Simulation summary

Task: estimate the r2SCAN result for the (20-1) face of AgBa2MoO6 [C2/m] (outermost layer Ag, subsurface BaO2).
Answer: work function 3.40 eV